DFT results

| compound | method | remark | reaction energy for separately adsorbed reactants and products [eV] |
|---|---|---|---|
| the reaction CH3OH* → CH3* + OH* on Ru(0001) | r²SCAN+rVV10//rev-vdW-DF2 | not checked against measurements | -1.12 |
| reaction Mo(CH3C(CH2)(CH3)N)((CH3)3CN)(N(CH3)2)2* → Mo((CH3)3CN)(N(CH3)2)2* + CH3C(CH2)(CH3)N* on Mo(111) | optB88-vdW//rev-vdW-DF2 | this method puts whole depositions too far uphill | -1.58 |